Relaxed structures from a DFT study of P on Sb's site at the Ga core of the 30° Shockley partial in GaSb (F-43m)

They can include metastable forms and reference structures, such as a clean host or a free molecule. Learned potentials proposed many of the starting structures, and made any amorphous part.

The defect in the dipole's cell (Ga288PSb287, charge +2), relaxed in r2SCAN:
576
Lattice="23.1983 -21.2788 1.0439 21.9976 21.2788 -0.9209 0 0 17.3492" pbc="T T T"
Sb 13.514 10.181 -0.392
Ga 16.039 11.054 -0.254
Ga 31.077 11.062 -0.314
Sb 18.603 6.639 -0.202
Sb 26.132 6.623 -0.166
Ga 21.114 7.511 -0.168
Ga 28.628 7.501 -0.219
Sb 21.084 10.169 -0.183
Sb 28.593 10.154 -0.23
Ga 23.59 11.046 -0.178
Sb 16.067 13.721 -0.225
Ga 18.589 14.596 -0.154
Ga 26.091 14.587 -0.173
Sb 23.715 3.085 -0.079
Ga 18.674 3.984 -0.127
Ga 26.211 3.969 -0.105
Sb 23.59 13.705 -0.142
Sb 26.118 17.245 -0.091
Sb 18.655 17.257 -0.062
Ga 21.176 18.154 -0.037
Ga 23.832 0.43 0.052
Ga 16.462 0.45 0.059
Sb 14.017 -0.481 0.15
Ga 14.037 -3.144 0.306
Ga 29.073 -3.095 0.266
Sb 31.693 -7.499 0.432
Sb 34.22 -3.876 0.426
Ga 11.61 -6.827 0.502
Ga 34.21 -6.564 0.533
Sb 11.627 -4.213 0.508
Sb 9.079 -7.584 0.636
Ga 6.607 -3.131 0.768
Ga 36.745 -3.005 0.929
Sb 6.648 -0.452 0.931
Ga 4.212 0.483 1.045
Sb 44.593 -0.457 1.181
Ga 42.117 0.448 1.249
Sb 4.561 3.124 1.304
Sb 36.91 -0.342 1.4
Ga 7.119 3.992 1.372
Sb 7.178 6.654 1.479
Ga 37.109 3.994 1.663
Sb 37.317 6.647 1.671
Ga 9.715 7.503 1.691
Sb 12.358 3.046 1.83
Ga 32.368 7.569 1.799
Sb 32.342 10.205 1.828
Ga 12.255 11.098 1.75
P 34.836 3.243 1.868
Ga 14.866 3.977 1.948
Sb 14.809 6.637 1.86
Sb 29.894 6.631 1.936
Sb 17.308 10.179 1.929
Ga 27.341 11.036 1.946
Sb 10.364 -0.674 2.003
Ga 29.954 3.973 2.009
Sb 22.373 6.626 2.011
Ga 17.326 7.518 1.952
Ga 24.875 7.503 2.002
Sb 24.841 10.159 1.988
Ga 19.823 11.053 1.982
Sb 19.837 13.714 2.02
Sb 27.331 13.688 1.978
Ga 22.347 14.596 2.037
Sb 32.576 -0.379 2.118
Sb 19.945 3.093 2.066
Sb 27.468 3.086 2.068
Ga 22.449 3.97 2.077
Sb 22.399 17.256 2.129
Ga 24.905 18.152 2.104
Sb 25.132 -0.455 2.211
Ga 20.098 0.443 2.243
Ga 27.625 0.432 2.167
Ga 22.755 -17.263 2.349
Sb 17.61 -0.448 2.289
Ga 12.733 0.439 2.263
Sb 20.251 -18.166 2.389
Sb 22.833 -14.608 2.437
Ga 25.345 -13.72 2.444
Ga 22.829 -6.647 2.443
Sb 22.771 -3.989 2.371
Ga 17.756 -3.103 2.397
Ga 25.276 -3.109 2.375
Ga 17.82 -13.745 2.503
Sb 17.839 -11.085 2.528
Sb 25.374 -11.06 2.477
Ga 20.34 -10.192 2.479
Ga 27.891 -10.177 2.521
Sb 20.326 -7.533 2.46
Sb 27.889 -7.514 2.494
Ga 15.316 -6.662 2.54
Sb 15.274 -4.006 2.484
Sb 30.378 -3.951 2.477
Ga 32.892 -3.01 2.526
Ga 30.407 -6.618 2.574
Ga 10.336 -3.263 2.614
Ga 34.82 0.928 2.597
Sb 32.941 -11.095 2.684
Ga 12.851 -10.22 2.666
Sb 12.836 -7.578 2.695
Sb 35.476 -7.5 2.735
Ga 7.827 -6.718 2.823
Sb 7.84 -4.073 2.883
Ga 38.004 -6.642 2.97
Ga 8.108 0.455 2.992
Sb 38.056 -3.975 3.06
Ga 40.605 -3.124 3.155
Sb 3.047 -0.457 3.218
Ga 0.573 0.457 3.287
Sb 40.879 -0.47 3.398
Ga 38.407 0.39 3.506
Sb 8.428 3.071 3.527
Sb 38.479 3.081 3.728
Ga 33.726 4.117 3.841
Ga 10.997 3.886 3.922
Sb 10.992 6.577 3.893
Ga 36.111 7.564 3.851
Sb 13.514 10.182 3.947
Sb 33.608 6.736 3.952
Ga 13.513 7.502 4.003
Ga 31.096 11.051 4.023
Sb 31.266 3.094 4.129
Sb 18.596 6.632 4.137
Ga 28.639 7.514 4.107
Sb 28.599 10.166 4.104
Ga 16.035 11.065 4.083
Sb 16.053 13.735 4.113
Sb 16.151 3.092 4.161
Ga 18.667 3.974 4.215
Ga 26.213 3.968 4.232
Sb 26.143 6.625 4.167
Ga 21.108 7.508 4.171
Sb 21.084 10.168 4.153
Ga 23.592 11.048 4.159
Sb 23.601 13.709 4.194
Ga 18.578 14.598 4.189
Ga 26.106 14.593 4.164
Sb 26.156 17.255 4.242
Ga 31.287 0.417 4.288
Sb 23.719 3.088 4.257
Sb 18.633 17.259 4.289
Ga 21.151 18.153 4.308
Sb 28.818 -0.452 4.384
Sb 21.396 -0.448 4.397
Ga 16.293 0.446 4.428
Ga 23.884 0.435 4.373
Sb 23.99 -18.159 4.513
Ga 26.514 -17.258 4.524
Ga 21.513 -3.103 4.53
Sb 13.791 -0.475 4.544
Ga 18.973 -17.274 4.553
Sb 26.594 -14.601 4.617
Ga 21.577 -13.727 4.611
Sb 21.599 -11.067 4.645
Ga 24.106 -10.183 4.64
Sb 24.093 -7.525 4.621
Ga 19.079 -6.646 4.63
Ga 26.605 -6.648 4.647
Sb 19.021 -3.991 4.563
Sb 26.551 -3.991 4.566
Ga 14.01 -3.125 4.647
Ga 29.06 -3.096 4.607
Sb 19.076 -14.618 4.654
Ga 29.119 -13.721 4.681
Sb 29.157 -11.056 4.704
Ga 16.607 -10.185 4.705
Sb 16.586 -7.534 4.693
Sb 14.121 -11.084 4.801
Ga 31.683 -10.175 4.825
Sb 31.7 -7.497 4.767
Ga 11.548 -6.652 4.849
Sb 34.25 -3.88 4.761
Ga 34.219 -6.566 4.864
Sb 11.522 -3.981 4.861
Sb 9.073 -7.579 4.977
Ga 6.668 -3.145 5.099
Ga 34.907 0.756 5.125
Ga 36.811 -3.082 5.242
Sb 6.914 -0.477 5.209
Ga 4.415 0.454 5.336
Sb 44.501 -0.456 5.552
Ga 42.018 0.449 5.636
Sb 4.589 3.112 5.631
Sb 37.159 -0.462 5.68
Ga 7.133 3.983 5.691
Sb 7.189 6.648 5.803
Ga 37.348 4.066 5.933
Sb 37.366 6.702 6
Ga 9.721 7.502 6.021
Sb 34.874 3.232 6.053
Ga 12.254 11.1 6.087
Sb 12.319 3.028 6.188
Sb 14.796 6.621 6.203
Ga 32.372 7.536 6.166
Sb 32.35 10.182 6.174
Ga 14.847 3.954 6.294
Ga 29.986 3.983 6.287
Sb 22.377 6.626 6.345
Sb 29.888 6.636 6.27
Ga 17.317 7.508 6.289
Ga 24.88 7.501 6.334
Sb 17.304 10.172 6.261
Sb 24.841 10.157 6.324
Ga 19.822 11.046 6.318
Ga 27.341 11.029 6.285
Sb 27.326 13.682 6.322
Sb 32.767 -0.362 6.383
Sb 19.95 3.094 6.402
Sb 27.49 3.09 6.395
Ga 22.452 3.971 6.414
Sb 19.84 13.708 6.352
Ga 22.351 14.594 6.369
Ga 24.915 18.157 6.427
Ga 20.125 0.443 6.539
Ga 27.59 0.435 6.547
Sb 22.408 17.255 6.454
Sb 17.644 -0.453 6.56
Sb 25.107 -0.453 6.575
Sb 20.215 -18.163 6.716
Ga 22.729 -17.264 6.683
Sb 22.773 -3.984 6.714
Ga 17.758 -3.108 6.721
Ga 25.277 -3.106 6.715
Sb 22.823 -14.608 6.775
Ga 17.855 -13.701 6.835
Ga 25.335 -13.716 6.783
Sb 25.371 -11.056 6.813
Ga 20.357 -10.174 6.82
Sb 20.332 -7.519 6.804
Sb 27.892 -7.512 6.83
Ga 22.834 -6.64 6.784
Sb 15.277 -4.013 6.803
Sb 30.386 -3.949 6.806
Ga 32.901 -3 6.842
Ga 12.568 0.423 6.764
Sb 17.859 -11.052 6.868
Ga 27.889 -10.175 6.86
Ga 15.322 -6.668 6.864
Ga 30.413 -6.617 6.908
Sb 32.942 -11.097 7.019
Ga 12.852 -10.227 6.968
Sb 12.839 -7.585 6.96
Sb 35.47 -7.499 7.077
Ga 10.306 -3.259 7.139
Ga 7.821 -6.729 7.169
Ga 37.998 -6.65 7.327
Sb 7.817 -4.087 7.258
Sb 38.041 -3.984 7.437
Ga 40.581 -3.115 7.509
Sb 3.102 -0.45 7.477
Ga 7.936 0.48 7.498
Ga 0.624 0.458 7.562
Sb 10.289 -0.666 7.751
Sb 40.749 -0.451 7.795
Ga 38.255 0.482 7.941
Sb 8.387 3.092 7.885
Sb 38.503 3.14 8.102
Sb 10.981 6.584 8.234
Ga 36.117 7.566 8.19
Ga 10.973 3.898 8.272
Ga 33.65 4.02 8.302
Sb 33.632 6.67 8.314
Ga 13.506 7.503 8.341
Sb 13.513 10.181 8.283
Sb 28.597 10.151 8.442
Ga 31.086 11.044 8.354
Ga 16.038 11.053 8.42
Sb 16.066 13.719 8.449
Ga 31.428 0.476 8.54
Sb 16.171 3.089 8.497
Sb 31.189 3.119 8.485
Sb 18.604 6.64 8.474
Sb 26.136 6.622 8.505
Ga 21.115 7.51 8.508
Ga 28.633 7.498 8.451
Sb 21.084 10.169 8.492
Ga 23.592 11.044 8.497
Sb 23.59 13.704 8.534
Ga 18.587 14.595 8.52
Ga 26.091 14.586 8.503
Sb 23.725 3.086 8.592
Ga 18.676 3.985 8.55
Ga 26.225 3.968 8.561
Sb 26.117 17.244 8.584
Sb 18.655 17.256 8.613
Ga 21.175 18.154 8.638
Sb 21.345 -0.447 8.746
Sb 28.929 -0.443 8.684
Ga 23.838 0.432 8.725
Ga 16.461 0.45 8.734
Sb 23.994 -18.158 8.835
Ga 26.518 -17.262 8.845
Sb 14.017 -0.481 8.825
Ga 19.008 -17.269 8.919
Sb 26.597 -14.605 8.944
Sb 19.007 -3.985 8.903
Sb 26.562 -3.982 8.901
Ga 21.502 -3.101 8.868
Ga 29.074 -3.094 8.938
Sb 19.078 -14.61 8.994
Ga 21.579 -13.722 8.953
Ga 29.124 -13.733 9.01
Sb 21.606 -11.063 8.984
Sb 29.157 -11.065 9.038
Ga 16.598 -10.184 9.046
Ga 24.112 -10.179 8.98
Sb 16.57 -7.531 9.036
Sb 24.101 -7.52 8.958
Ga 19.066 -6.641 8.97
Ga 26.613 -6.641 8.983
Ga 14.037 -3.145 8.98
Sb 14.1 -11.064 9.14
Sb 31.693 -7.501 9.106
Sb 34.226 -3.876 9.101
Ga 31.681 -10.18 9.16
Ga 11.611 -6.83 9.178
Ga 34.209 -6.563 9.205
Sb 11.627 -4.215 9.183
Sb 9.083 -7.597 9.309
Ga 6.607 -3.134 9.445
Ga 36.768 -3.038 9.601
Sb 6.648 -0.454 9.607
Ga 4.211 0.482 9.719
Sb 44.588 -0.457 9.853
Ga 42.109 0.446 9.921
Sb 4.554 3.124 9.979
Ga 7.113 3.992 10.047
Sb 36.929 -0.394 10.089
Sb 7.175 6.653 10.153
Ga 37.315 4.055 10.312
Sb 37.358 6.693 10.346
Ga 9.713 7.502 10.366
Ga 12.253 11.097 10.425
Sb 12.358 3.046 10.505
Sb 34.831 3.222 10.524
Sb 14.809 6.637 10.535
Ga 32.368 7.558 10.487
Sb 32.346 10.196 10.507
Ga 14.865 3.977 10.623
Sb 29.893 6.631 10.613
Ga 17.326 7.518 10.627
Sb 17.307 10.18 10.605
Ga 27.346 11.031 10.621
Sb 10.364 -0.675 10.679
Sb 19.954 3.095 10.741
Sb 27.475 3.087 10.742
Ga 29.961 3.976 10.684
Sb 22.378 6.625 10.686
Ga 24.881 7.499 10.677
Sb 24.845 10.156 10.662
Ga 19.823 11.053 10.657
Sb 19.836 13.714 10.694
Sb 27.333 13.685 10.652
Ga 22.346 14.596 10.711
Sb 32.528 -0.437 10.801
Ga 27.635 0.432 10.838
Ga 22.462 3.97 10.753
Sb 22.397 17.256 10.804
Ga 24.904 18.152 10.779
Sb 25.14 -0.452 10.883
Ga 12.733 0.438 10.938
Ga 20.101 0.443 10.916
Ga 22.757 -17.266 11.023
Sb 22.775 -3.984 11.045
Ga 25.279 -3.106 11.048
Sb 17.612 -0.447 10.963
Sb 20.255 -18.167 11.064
Sb 22.832 -14.61 11.112
Ga 25.342 -13.724 11.118
Sb 20.333 -7.52 11.135
Ga 22.836 -6.64 11.117
Ga 17.757 -3.102 11.072
Ga 17.85 -13.708 11.177
Sb 17.857 -11.058 11.203
Sb 25.37 -11.064 11.152
Ga 20.355 -10.175 11.154
Ga 27.886 -10.186 11.196
Sb 27.88 -7.526 11.169
Ga 15.317 -6.662 11.215
Ga 30.395 -6.639 11.249
Sb 15.274 -4.006 11.159
Sb 30.356 -3.979 11.15
Ga 32.866 -3.054 11.201
Ga 12.854 -10.224 11.342
Ga 10.336 -3.265 11.289
Sb 32.939 -11.097 11.358
Sb 12.837 -7.581 11.371
Sb 35.474 -7.501 11.409
Ga 34.81 0.71 11.357
Ga 7.832 -6.729 11.498
Sb 7.843 -4.081 11.557
Ga 38.005 -6.656 11.651
Sb 38.062 -3.993 11.743
Ga 8.108 0.455 11.666
Ga 40.607 -3.128 11.833
Sb 3.045 -0.457 11.891
Ga 0.571 0.457 11.959
Sb 40.884 -0.473 12.077
Ga 38.414 0.392 12.189
Sb 8.426 3.071 12.201
Sb 38.532 3.082 12.427
Ga 36.117 7.554 12.536
Ga 10.995 3.887 12.596
Sb 10.991 6.577 12.567
Sb 13.514 10.182 12.622
Ga 33.636 4.154 12.719
Sb 33.598 6.763 12.67
Ga 13.512 7.502 12.677
Ga 31.103 11.037 12.708
Sb 16.153 3.091 12.834
Sb 31.216 3.082 12.841
Sb 18.597 6.632 12.812
Sb 26.147 6.622 12.845
Ga 21.11 7.507 12.845
Ga 28.643 7.51 12.789
Sb 21.085 10.167 12.827
Sb 28.602 10.163 12.783
Ga 23.593 11.047 12.833
Ga 16.034 11.064 12.762
Sb 16.053 13.734 12.796
Ga 26.107 14.592 12.837
Sb 23.733 3.089 12.936
Ga 18.669 3.974 12.888
Ga 26.232 3.966 12.917
Sb 23.602 13.708 12.867
Ga 18.577 14.597 12.865
Sb 26.156 17.254 12.916
Ga 23.887 0.436 13.047
Ga 31.282 0.401 12.981
Sb 18.633 17.258 12.967
Ga 21.151 18.153 12.984
Sb 28.81 -0.458 13.064
Sb 21.398 -0.447 13.07
Ga 16.294 0.445 13.102
Sb 23.982 -18.158 13.195
Ga 26.508 -17.26 13.201
Sb 19.022 -3.99 13.238
Sb 26.546 -3.994 13.241
Ga 21.515 -3.102 13.205
Sb 13.791 -0.476 13.219
Ga 19.012 -17.273 13.251
Sb 19.083 -14.615 13.33
Sb 26.591 -14.603 13.293
Ga 21.581 -13.724 13.288
Sb 21.601 -11.065 13.321
Ga 24.108 -10.183 13.316
Sb 24.091 -7.525 13.296
Ga 26.603 -6.651 13.322
Ga 19.08 -6.645 13.305
Ga 14.01 -3.126 13.322
Ga 29.054 -3.103 13.282
Ga 29.116 -13.723 13.356
Sb 29.155 -11.059 13.379
Ga 16.608 -10.183 13.382
Sb 16.586 -7.533 13.37
Sb 31.698 -7.502 13.443
Sb 34.246 -3.882 13.438
Sb 14.122 -11.09 13.478
Ga 31.682 -10.178 13.5
Ga 11.549 -6.654 13.524
Ga 34.218 -6.567 13.54
Sb 11.522 -3.983 13.535
Sb 9.077 -7.588 13.655
Ga 6.669 -3.146 13.771
Ga 36.813 -3.084 13.917
Sb 6.914 -0.478 13.882
Ga 34.899 0.709 13.874
Ga 4.414 0.454 14.009
Sb 44.506 -0.456 14.227
Ga 42.026 0.451 14.312
Sb 4.589 3.113 14.306
Sb 37.181 -0.469 14.372
Ga 7.133 3.984 14.366
Sb 7.189 6.648 14.479
Ga 37.334 4.049 14.61
Sb 37.362 6.689 14.684
Ga 9.721 7.503 14.697
Sb 34.872 3.184 14.842
Ga 12.254 11.101 14.763
Sb 12.319 3.028 14.861
Sb 14.796 6.621 14.877
Ga 32.373 7.534 14.886
Sb 17.305 10.171 14.937
Sb 32.35 10.181 14.875
Ga 14.847 3.954 14.967
Ga 29.992 3.98 15.01
Sb 22.377 6.626 15.02
Sb 29.888 6.633 14.958
Ga 17.317 7.507 14.964
Ga 24.88 7.501 15.009
Sb 24.841 10.157 14.998
Ga 19.822 11.046 14.992
Ga 27.34 11.03 14.96
Sb 19.841 13.707 15.026
Sb 27.325 13.682 14.996
Ga 22.351 14.594 15.042
Sb 32.743 -0.383 15.087
Sb 19.951 3.093 15.075
Sb 27.495 3.089 15.097
Ga 22.453 3.97 15.088
Sb 22.409 17.255 15.128
Ga 24.916 18.157 15.101
Sb 17.645 -0.454 15.234
Ga 20.126 0.442 15.213
Ga 27.582 0.433 15.225
Sb 25.101 -0.455 15.252
Sb 20.215 -18.163 15.425
Ga 22.729 -17.265 15.375
Sb 22.771 -3.986 15.39
Ga 17.758 -3.108 15.396
Ga 25.275 -3.108 15.392
Ga 12.568 0.424 15.438
Sb 22.822 -14.608 15.454
Ga 17.85 -13.708 15.51
Ga 25.334 -13.717 15.46
Sb 17.856 -11.058 15.544
Sb 25.369 -11.058 15.49
Ga 20.354 -10.177 15.495
Ga 27.887 -10.178 15.536
Sb 20.33 -7.522 15.479
Sb 27.888 -7.516 15.506
Ga 15.322 -6.669 15.54
Ga 22.832 -6.642 15.46
Sb 15.277 -4.013 15.478
Sb 30.376 -3.959 15.481
Ga 32.889 -3.017 15.52
Ga 12.851 -10.229 15.644
Sb 12.839 -7.587 15.636
Ga 30.408 -6.624 15.583
Sb 32.942 -11.096 15.695
Sb 35.47 -7.497 15.753
Ga 7.82 -6.727 15.842
Ga 10.306 -3.258 15.813
Sb 7.817 -4.086 15.931
Ga 37.996 -6.641 16.008
Sb 38.034 -3.972 16.122
Ga 40.578 -3.114 16.186
Sb 3.104 -0.45 16.152
Ga 0.627 0.459 16.238
Ga 7.936 0.48 16.171
Sb 10.289 -0.666 16.425
Sb 40.767 -0.451 16.473
Ga 38.281 0.483 16.62
Sb 8.39 3.092 16.558
Sb 38.443 3.14 16.813
Ga 10.975 3.898 16.946
Sb 10.982 6.584 16.908
Ga 36.105 7.564 16.87
Sb 33.645 6.614 17.019
Ga 13.507 7.503 17.015
Ga 31.404 0.469 17.233
Sb 16.17 3.089 17.17
Sb 31.235 3.113 17.2
Ga 33.747 3.938 17.19
Sb 21.341 -0.45 17.422
Sb 28.913 -0.448 17.363
Sb 24.002 -18.159 17.517
Ga 26.524 -17.261 17.523
Ga 21.5 -3.104 17.544
Ga 18.964 -17.27 17.618
Sb 26.599 -14.604 17.62
Ga 21.574 -13.726 17.631
Sb 24.099 -7.523 17.633
Ga 19.063 -6.645 17.645
Sb 19.005 -3.988 17.578
Sb 26.56 -3.985 17.578
Sb 19.07 -14.614 17.671
Ga 29.126 -13.732 17.686
Sb 21.601 -11.067 17.66
Sb 29.158 -11.064 17.714
Ga 16.594 -10.19 17.721
Ga 24.109 -10.181 17.656
Sb 16.568 -7.536 17.711
Ga 26.611 -6.643 17.659
Sb 14.097 -11.068 17.815
Ga 31.681 -10.178 17.837
